DFT results

Calculations on Ca1 O8 Sr1 W2 (No. 82) with PBE yield a formation energy per atom of -2.65 eV per atom.

Calculations on Co2 Fe1 Ni1 (No. 160) with PBE yield a total magnetic moment per atom of 1.57 μB/atom.

Calculations on the (010) surface of HfZrO4 (Pmmn) (7.2 Å film) with PET-MAD-S 1.6 (machine-learned potential) yield an E$_{surf}$ of 1.23 J m-2.

With PBE+D3(BJ), we obtain for the (11-20) surface of Al2NP (R3m) (5.2 Å film) an IP of 5.19 eV.

Calculations on the Co1 Ni1 Si4(101) surface (No. 123) (12.3 Å thin film) with PBE (remark: doubtful: the k-mesh, or the interpolation on it, may be too coarse) yield a density of electronic states g(E) within roughly 0.2 eV on either side of the Fermi level of 0.264 states/eV per atom.

With revPBE, we obtain for the Hg1 Se1 Te1 Zn1(11$\bar{2}$0) surface (No. 160) (8.6 Å thin film) (remark: doubtful: it includes the strain energy of another functional's geometry) an E$_{surf}$ of 0.11 J m-2.

Calculations on Al1 In1 N6 Sc4 (No. 12) with PET-OMat-S (machine-learned potential) yield a Voigt–Reuss–Hill shear modulus of 127.4 GPa, a Hill Young's modulus E$_{H}$ of 313.4 GPa, a maximum zone-centre vibrational frequency of the computational cell of 618.5 1/cm, a ΔH$_{mix}$ relative to Sc$_{2}$AlN$_{3}$ (Immm) and Sc$_{2}$InN$_{3}$ (Immm) of 10.39 meV/atom, a ν (Hill average) of 0.230 and an isotropic aggregate V$_{P}$ of 8.546 km/s.

Calculations on the Ag2 La1(110) surface (No. 74) (4.0 Å thin film) with PBEsol yield an E$_{surf}$ of 1.13 J m-2.

With PBEsol, we obtain for the Hg1 Mg1 Se1 Te1(11$\bar{2}$0) surface (No. 156) (6.7 Å thin film) an electron affinity χ of 4.15 eV.

With LDA, we obtain for a neutral N interstitial defect ($\mathrm{N_{i}}$) in Al9 Nb1 Ta2 (No. 12) (calculated in a cell of 36 atoms) a density of electronic states g(E) within roughly 0.4 eV on either side of the Fermi level of 0.216 states/eV per atom.

With PBE, we obtain for Al1 Ga1 P1 Sb1 (No. 160) a formation energy per atom of -0.28 eV per atom.

Calculations on As2 Au2 P1 (No. 12) with r2SCAN yield a calculated density of 8.809 g cm⁻³, an avg. NN distance r$_{NN}$ of 2.360 Å, an a-axis length of 6.110 Å, a unit-cell parameter b of 15.21 Å, a lattice parameter c of 4.916 Å and a β angle of the conventional unit cell of 108.5 deg.

With PET-OMat-S (machine-learned potential), we obtain for the rock-salt scandium(III) nitride(001) surface (No. 225) (6.8 Å thin film) an E$_{surf}$ of 1.17 J m-2.

With PBEsol+D3(BJ), we obtain for the (100) surface of GaAl4P5 (Imm2) (7.8 Å film) a calculated direct gap E$_{g}$,dir of 1.399 eV.

With PBEsol, we obtain for Ga2 Lu1 O6 Sc1 (No. 8) (remark: doubtful) a calculated bandgap of 2.46 eV.

With PBEsol, we obtain for the Ni3 Pd2(001) surface (No. 12) (5.5 Å thin film) a density of electronic states g(E) within roughly 0.2 eV on either side of the Fermi level of 1.570 states/eV per atom, a spin polarization near the Fermi level of -78.93 % and a largest atomic spin magnetic moment of 0.883 Bohr magnetons.